Relaxed structures from a DFT study of (CH3)2NNH2 adsorbed on Rh(111) precovered with 1.9 (Cp) per nm²

They can include metastable forms and reference structures, such as a clean host or a free molecule. Learned potentials proposed many of the starting structures, and made any amorphous part.

A slab (C17H23N2Rh100), relaxed in rev-vdW-DF2 with the first 50 atoms held:
142
Lattice="13.4753 0 0 -6.7377 11.67 0 0 0 25" pbc="T T F"
Rh 0 1.556 6
Rh 2.695 1.556 6
Rh 5.39 1.556 6
Rh 8.085 1.556 6
Rh 10.78 1.556 6
Rh -1.347 3.89 6
Rh 1.348 3.89 6
Rh 4.043 3.89 6
Rh 6.738 3.89 6
Rh 9.433 3.89 6
Rh -2.695 6.224 6
Rh 0 6.224 6
Rh 2.695 6.224 6
Rh 5.39 6.224 6
Rh 8.085 6.224 6
Rh -4.043 8.558 6
Rh -1.347 8.558 6
Rh 1.348 8.558 6
Rh 4.043 8.558 6
Rh 6.738 8.558 6
Rh -5.39 10.892 6
Rh -2.695 10.892 6
Rh 0 10.892 6
Rh 2.695 10.892 6
Rh 5.39 10.892 6
Rh 1.348 0.778 8.2
Rh 4.043 0.778 8.2
Rh 6.738 0.778 8.2
Rh 9.433 0.778 8.2
Rh 12.128 0.778 8.2
Rh 0 3.112 8.2
Rh 2.695 3.112 8.2
Rh 5.39 3.112 8.2
Rh 8.085 3.112 8.2
Rh 10.78 3.112 8.2
Rh -1.347 5.446 8.2
Rh 1.348 5.446 8.2
Rh 4.043 5.446 8.2
Rh 6.738 5.446 8.2
Rh 9.433 5.446 8.2
Rh -2.695 7.78 8.2
Rh 0 7.78 8.2
Rh 2.695 7.78 8.2
Rh 5.39 7.78 8.2
Rh 8.085 7.78 8.2
Rh -4.043 10.114 8.2
Rh -1.347 10.114 8.2
Rh 1.348 10.114 8.2
Rh 4.043 10.114 8.2
Rh 6.738 10.114 8.2
Rh 4.048 7.002 10.338
Rh 2.683 0.009 10.393
Rh 5.38 0.009 10.364
Rh 8.085 0.013 10.363
Rh 10.785 0.011 10.383
Rh 1.359 2.325 10.371
Rh 4.042 2.332 10.376
Rh 6.739 2.328 10.38
Rh 9.435 2.334 10.373
Rh 12.123 2.331 10.379
Rh -0.001 4.68 10.398
Rh 2.711 4.654 10.363
Rh 5.387 4.657 10.379
Rh 8.094 4.665 10.38
Rh 10.766 4.664 10.375
Rh -4.045 7.019 10.37
Rh -1.347 6.997 10.359
Rh 1.352 7.002 10.352
Rh 6.74 7.012 10.372
Rh -5.391 9.339 10.375
Rh -2.713 9.34 10.368
Rh 0.004 9.339 10.365
Rh 2.678 9.339 10.391
Rh 5.402 9.332 10.368
Rh -6.73 11.667 10.36
Rh 0.001 1.546 12.511
Rh -1.326 3.909 12.516
Rh 1.328 3.898 12.506
Rh 6.739 3.924 12.499
Rh -2.688 6.238 12.514
Rh 2.72 6.225 12.485
Rh 5.368 6.237 12.516
Rh 8.086 6.213 12.503
Rh -1.369 8.572 12.492
Rh 4.036 8.552 12.51
Rh -2.674 10.877 12.498
Rh 0 10.897 12.515
Rh 2.688 10.864 12.518
Rh 5.373 10.895 12.506
Rh 5.399 1.547 12.597
Rh 8.085 1.54 12.605
Rh 0.016 6.237 12.608
Rh 1.342 8.552 12.633
Rh -5.411 10.894 12.608
Rh 10.797 1.544 12.701
Rh 2.684 1.554 12.707
Rh 4.049 3.913 12.711
Rh 9.432 3.909 12.709
Rh 6.704 8.546 12.7
Rh -4.038 8.553 12.717
C 8.599 1.816 14.641
C 4.923 1.859 14.635
C -5.431 10.306 14.646
C 3.567 1.274 14.694
C 9.968 1.256 14.7
C 2.593 2.33 14.737
C 10.919 2.333 14.727
C 4.733 3.325 14.699
C 8.762 3.286 14.702
C 3.324 3.614 14.738
C 10.164 3.604 14.73
N 0.159 6.833 14.661
C 8.769 8.041 14.734
C 7.292 8.051 14.728
C -4.254 9.406 14.712
C 6.861 9.422 14.699
N 1.027 8.033 14.788
H 2.76 6.835 14.9
H -0.806 7.113 14.885
H -0.61 9.334 15.045
H 10.171 0.25 15.073
H 3.396 0.27 15.078
H 1.585 2.233 15.144
H 11.934 2.255 15.121
H 7.98 3.945 15.084
H 5.502 4.001 15.078
H 10.581 4.527 15.138
H -4.134 7.204 15.138
H 6.701 7.221 15.118
H -3.289 9.729 15.105
H 5.892 9.77 15.062
H 7.8 1.332 15.213
H 5.729 1.388 15.208
H 2.894 4.525 15.153
H -5.442 11.242 15.218
H 0.47 6.108 15.324
C 2.268 7.637 15.479
H 2.941 8.503 15.487
C 0.325 9.073 15.568
H 0.964 9.966 15.584
H 2.048 7.308 16.514
H 0.126 8.722 16.599

A slab (C17H23N2Rh100), relaxed in rev-vdW-DF2 with the first 50 atoms held:
142
Lattice="13.4753 0 0 -6.7377 11.67 0 0 0 25" pbc="T T F"
Rh 0 1.556 6
Rh 2.695 1.556 6
Rh 5.39 1.556 6
Rh 8.085 1.556 6
Rh 10.78 1.556 6
Rh -1.347 3.89 6
Rh 1.348 3.89 6
Rh 4.043 3.89 6
Rh 6.738 3.89 6
Rh 9.433 3.89 6
Rh -2.695 6.224 6
Rh 0 6.224 6
Rh 2.695 6.224 6
Rh 5.39 6.224 6
Rh 8.085 6.224 6
Rh -4.043 8.558 6
Rh -1.347 8.558 6
Rh 1.348 8.558 6
Rh 4.043 8.558 6
Rh 6.738 8.558 6
Rh -5.39 10.892 6
Rh -2.695 10.892 6
Rh 0 10.892 6
Rh 2.695 10.892 6
Rh 5.39 10.892 6
Rh 1.348 0.778 8.2
Rh 4.043 0.778 8.2
Rh 6.738 0.778 8.2
Rh 9.433 0.778 8.2
Rh 12.128 0.778 8.2
Rh 0 3.112 8.2
Rh 2.695 3.112 8.2
Rh 5.39 3.112 8.2
Rh 8.085 3.112 8.2
Rh 10.78 3.112 8.2
Rh -1.347 5.446 8.2
Rh 1.348 5.446 8.2
Rh 4.043 5.446 8.2
Rh 6.738 5.446 8.2
Rh 9.433 5.446 8.2
Rh -2.695 7.78 8.2
Rh 0 7.78 8.2
Rh 2.695 7.78 8.2
Rh 5.39 7.78 8.2
Rh 8.085 7.78 8.2
Rh -4.043 10.114 8.2
Rh -1.347 10.114 8.2
Rh 1.348 10.114 8.2
Rh 4.043 10.114 8.2
Rh 6.738 10.114 8.2
Rh 2.692 4.666 10.34
Rh 8.088 4.668 10.347
Rh 2.697 0.003 10.374
Rh 1.362 2.329 10.368
Rh 4.04 2.324 10.377
Rh 6.744 2.324 10.377
Rh 9.42 2.33 10.373
Rh 12.125 2.333 10.372
Rh -2.69 4.673 10.375
Rh -0.009 4.674 10.375
Rh 5.391 4.686 10.387
Rh -4.025 7.004 10.378
Rh -1.346 7 10.379
Rh 1.329 7.007 10.376
Rh 4.038 7.003 10.353
Rh 6.736 7.005 10.364
Rh -2.687 9.348 10.365
Rh 0.001 9.347 10.364
Rh 2.707 9.338 10.41
Rh 5.383 9.337 10.357
Rh -5.385 9.352 10.364
Rh -6.728 11.665 10.37
Rh -1.344 11.668 10.381
Rh 1.352 11.667 10.376
Rh 4.034 11.665 10.376
Rh -0.023 1.572 12.499
Rh 5.391 1.596 12.501
Rh 10.801 1.573 12.504
Rh 1.372 3.892 12.505
Rh 4.04 3.905 12.516
Rh 6.739 3.917 12.526
Rh 9.402 3.899 12.515
Rh 2.675 6.211 12.488
Rh 8.077 6.224 12.512
Rh -4.057 8.543 12.5
Rh 1.349 8.54 12.506
Rh -1.348 8.587 12.515
Rh 6.76 8.571 12.487
Rh 5.397 10.885 12.512
Rh -1.353 3.88 12.596
Rh 5.382 6.226 12.634
Rh 4.054 8.54 12.605
Rh -2.694 10.886 12.598
Rh -0.003 10.886 12.601
Rh 2.701 1.582 12.706
Rh 8.081 1.585 12.71
Rh -2.724 6.236 12.71
Rh 0.016 6.234 12.715
Rh -5.405 10.887 12.711
Rh 2.712 10.89 12.707
C -1.366 4.456 14.636
C -3.192 11.171 14.637
C 0.497 11.182 14.638
C 1.225 0.015 14.733
C 9.56 0.012 14.731
C 3.378 0.972 14.696
C 7.41 0.981 14.7
C 1.975 1.288 14.731
C 8.816 1.288 14.733
C -2.543 5.349 14.702
C -0.184 5.342 14.703
C -2.099 6.716 14.735
C -0.62 6.712 14.737
N 4.593 8.138 14.67
C -4.559 10.609 14.703
C 1.861 10.612 14.695
N 5.08 6.75 14.794
H 5.409 8.766 14.756
H 3.085 6.074 14.879
H 4.161 1.634 15.072
H 6.634 1.648 15.079
H 1.556 2.21 15.137
H 9.24 2.208 15.139
H 0.78 4.993 15.076
H 9.961 5.011 15.069
H 7.084 7.323 15.097
H -2.679 7.545 15.143
H -4.753 9.603 15.082
H 2.037 9.602 15.072
H -6.525 11.611 15.134
H 3.835 11.604 15.133
H -1.369 3.505 15.182
H -0.039 7.538 15.152
H -2.392 10.691 15.211
H -0.304 10.704 15.212
H 4.317 4.905 15.431
H 3.923 8.34 15.431
C 4.022 5.962 15.454
H 6.671 5.672 15.617
C 6.318 6.712 15.6
H 3.885 6.305 16.5
H 6.126 7.073 16.628

A slab (C17H23N2Rh100), relaxed in rev-vdW-DF2 with the first 50 atoms held:
142
Lattice="13.4753 0 0 -6.7377 11.67 0 0 0 25" pbc="T T F"
Rh 0 1.556 6
Rh 2.695 1.556 6
Rh 5.39 1.556 6
Rh 8.085 1.556 6
Rh 10.78 1.556 6
Rh -1.347 3.89 6
Rh 1.348 3.89 6
Rh 4.043 3.89 6
Rh 6.738 3.89 6
Rh 9.433 3.89 6
Rh -2.695 6.224 6
Rh 0 6.224 6
Rh 2.695 6.224 6
Rh 5.39 6.224 6
Rh 8.085 6.224 6
Rh -4.043 8.558 6
Rh -1.347 8.558 6
Rh 1.348 8.558 6
Rh 4.043 8.558 6
Rh 6.738 8.558 6
Rh -5.39 10.892 6
Rh -2.695 10.892 6
Rh 0 10.892 6
Rh 2.695 10.892 6
Rh 5.39 10.892 6
Rh 1.348 0.778 8.2
Rh 4.043 0.778 8.2
Rh 6.738 0.778 8.2
Rh 9.433 0.778 8.2
Rh 12.128 0.778 8.2
Rh 0 3.112 8.2
Rh 2.695 3.112 8.2
Rh 5.39 3.112 8.2
Rh 8.085 3.112 8.2
Rh 10.78 3.112 8.2
Rh -1.347 5.446 8.2
Rh 1.348 5.446 8.2
Rh 4.043 5.446 8.2
Rh 6.738 5.446 8.2
Rh 9.433 5.446 8.2
Rh -2.695 7.78 8.2
Rh 0 7.78 8.2
Rh 2.695 7.78 8.2
Rh 5.39 7.78 8.2
Rh 8.085 7.78 8.2
Rh -4.043 10.114 8.2
Rh -1.347 10.114 8.2
Rh 1.348 10.114 8.2
Rh 4.043 10.114 8.2
Rh 6.738 10.114 8.2
Rh 8.085 0.001 10.342
Rh -1.348 7.002 10.344
Rh 4.044 7.001 10.342
Rh 0.01 0.005 10.382
Rh 2.685 0.006 10.384
Rh 5.377 0.009 10.377
Rh 10.789 0.01 10.379
Rh -1.344 2.332 10.378
Rh 1.348 2.323 10.382
Rh 4.039 2.329 10.377
Rh 6.724 2.326 10.371
Rh 9.446 2.324 10.368
Rh -2.68 4.662 10.368
Rh -0.004 4.655 10.379
Rh 2.699 4.653 10.374
Rh 5.375 4.662 10.37
Rh 8.084 4.669 10.367
Rh -4.043 7.018 10.372
Rh 1.346 7.007 10.375
Rh 6.736 7.018 10.37
Rh -5.388 9.342 10.377
Rh -2.71 9.342 10.377
Rh 0.01 9.331 10.373
Rh 2.69 9.334 10.375
Rh 5.405 9.34 10.374
Rh 8.083 1.538 12.511
Rh 1.348 3.927 12.499
Rh 6.761 3.907 12.504
Rh 9.407 3.905 12.503
Rh -2.68 6.234 12.512
Rh -0.011 6.239 12.514
Rh 2.706 6.239 12.509
Rh 5.373 6.235 12.516
Rh 8.082 6.195 12.505
Rh -1.341 8.543 12.509
Rh 4.034 8.543 12.511
Rh -2.666 10.875 12.503
Rh 0.015 10.896 12.511
Rh 2.675 10.894 12.512
Rh 5.358 10.873 12.5
Rh -0.003 1.557 12.598
Rh 2.694 1.559 12.605
Rh -5.392 10.891 12.605
Rh 5.409 1.545 12.704
Rh 10.756 1.544 12.703
Rh -1.348 3.916 12.704
Rh 4.043 3.917 12.702
Rh -4.023 8.546 12.703
Rh 6.714 8.545 12.703
Rh 1.351 8.556 12.694
C -0.515 1.846 14.638
C 3.203 1.859 14.642
C -5.39 10.3 14.643
C 4.564 1.281 14.703
C 11.597 1.272 14.697
C 5.53 2.346 14.726
C 10.635 2.342 14.725
C -0.694 3.314 14.699
C 3.386 3.327 14.699
C 4.793 3.626 14.724
C 11.376 3.619 14.726
C 7.342 8.042 14.725
C 8.82 8.039 14.725
C -4.212 9.406 14.703
C 6.903 9.411 14.7
N 1.286 8.579 14.914
H -0.051 10.054 14.941
H -0.707 8.568 14.963
H 4.752 0.28 15.096
H 11.404 0.27 15.084
H 6.54 2.257 15.128
H 9.624 2.256 15.125
H 0.081 3.978 15.086
H 2.614 3.995 15.084
H -2.526 4.539 15.128
H 5.224 4.546 15.124
H 0.56 6.604 15.099
H -4.076 7.206 15.126
H 6.759 7.211 15.125
H -3.25 9.74 15.096
H 5.94 9.749 15.086
H 2.281 10.435 15.089
H 0.283 1.382 15.226
H 2.401 1.399 15.228
H 2.338 6.774 15.171
H 3.33 8.989 15.186
H -5.389 11.224 15.229
N 0.032 9.137 15.421
C 1.384 7.219 15.493
C 2.363 9.413 15.494
H 1.323 7.283 16.594
H 2.263 9.429 16.593

A slab (C17H23N2Rh100), relaxed in rev-vdW-DF2 with the first 50 atoms held:
142
Lattice="13.4753 0 0 -6.7377 11.67 0 0 0 25" pbc="T T F"
Rh 0 1.556 6
Rh 2.695 1.556 6
Rh 5.39 1.556 6
Rh 8.085 1.556 6
Rh 10.78 1.556 6
Rh -1.347 3.89 6
Rh 1.348 3.89 6
Rh 4.043 3.89 6
Rh 6.738 3.89 6
Rh 9.433 3.89 6
Rh -2.695 6.224 6
Rh 0 6.224 6
Rh 2.695 6.224 6
Rh 5.39 6.224 6
Rh 8.085 6.224 6
Rh -4.043 8.558 6
Rh -1.347 8.558 6
Rh 1.348 8.558 6
Rh 4.043 8.558 6
Rh 6.738 8.558 6
Rh -5.39 10.892 6
Rh -2.695 10.892 6
Rh 0 10.892 6
Rh 2.695 10.892 6
Rh 5.39 10.892 6
Rh 1.348 0.778 8.2
Rh 4.043 0.778 8.2
Rh 6.738 0.778 8.2
Rh 9.433 0.778 8.2
Rh 12.128 0.778 8.2
Rh 0 3.112 8.2
Rh 2.695 3.112 8.2
Rh 5.39 3.112 8.2
Rh 8.085 3.112 8.2
Rh 10.78 3.112 8.2
Rh -1.347 5.446 8.2
Rh 1.348 5.446 8.2
Rh 4.043 5.446 8.2
Rh 6.738 5.446 8.2
Rh 9.433 5.446 8.2
Rh -2.695 7.78 8.2
Rh 0 7.78 8.2
Rh 2.695 7.78 8.2
Rh 5.39 7.78 8.2
Rh 8.085 7.78 8.2
Rh -4.043 10.114 8.2
Rh -1.347 10.114 8.2
Rh 1.348 10.114 8.2
Rh 4.043 10.114 8.2
Rh 6.738 10.114 8.2
Rh 8.085 0.006 10.347
Rh 4.047 7.001 10.338
Rh 2.68 0.004 10.393
Rh 5.378 0.01 10.376
Rh 10.787 0.012 10.39
Rh -1.35 2.337 10.382
Rh 1.351 2.329 10.362
Rh 4.041 2.331 10.373
Rh 6.726 2.325 10.374
Rh 9.44 2.338 10.378
Rh 0.002 4.678 10.4
Rh 2.706 4.655 10.367
Rh 5.383 4.66 10.372
Rh 8.093 4.661 10.385
Rh 10.781 4.661 10.375
Rh -4.044 7.009 10.36
Rh -1.347 6.993 10.36
Rh 1.347 6.997 10.355
Rh 6.736 7.01 10.373
Rh -2.711 9.345 10.355
Rh 0.004 9.332 10.362
Rh 2.681 9.331 10.388
Rh 5.401 9.334 10.367
Rh 8.081 9.339 10.375
Rh -6.724 11.664 10.373
Rh 8.069 1.524 12.51
Rh 0.017 1.555 12.51
Rh 1.33 3.9 12.505
Rh 6.745 3.906 12.5
Rh 2.719 6.224 12.488
Rh 5.369 6.237 12.515
Rh 8.073 6.205 12.505
Rh -2.7 6.255 12.513
Rh 4.034 8.549 12.508
Rh -1.376 8.575 12.488
Rh -2.675 10.877 12.497
Rh 0.01 10.892 12.514
Rh 2.685 10.875 12.526
Rh 5.363 10.892 12.505
Rh 2.678 1.569 12.605
Rh -1.34 3.894 12.595
Rh 0.011 6.24 12.602
Rh -4.039 8.544 12.603
Rh 1.344 8.553 12.634
Rh 5.399 1.544 12.707
Rh 10.773 1.529 12.715
Rh 4.04 3.913 12.709
Rh 9.415 3.91 12.708
Rh 6.711 8.536 12.704
Rh -5.397 10.892 12.716
C 3.172 1.865 14.641
C -1.824 3.604 14.634
C -4.559 8.772 14.639
C 4.53 1.275 14.698
C 10.034 1.864 14.736
C 11.444 2.14 14.701
C 5.505 2.33 14.73
C 9.319 3.158 14.733
C 3.372 3.33 14.704
C 4.781 3.619 14.733
C 10.302 4.205 14.696
N 0.12 6.856 14.66
C 7.547 8.212 14.697
C 6.6 9.293 14.738
C -4.72 10.239 14.703
C 7.355 10.562 14.742
H -0.842 7.19 14.825
N 1.031 8.016 14.793
H 2.699 6.725 14.888
H 4.723 0.269 15.076
H 9.594 0.953 15.145
H 12.21 1.464 15.085
H 6.506 2.218 15.147
H 2.598 4.001 15.082
H 5.22 4.535 15.131
H 10.125 5.22 15.061
H 7.343 7.202 15.059
H 5.585 9.218 15.132
H -0.548 9.38 15.08
H -3.934 10.885 15.093
H 2.351 1.416 15.212
H 8.322 3.279 15.156
H -0.996 4.05 15.2
H -3.752 8.29 15.203
H -6.529 11.48 15.167
H 0.362 6.143 15.367
C 2.259 7.556 15.468
H 2.976 8.387 15.47
C 0.381 9.076 15.591
H 1.057 9.941 15.61
H 2.033 7.239 16.506
H 0.177 8.722 16.62
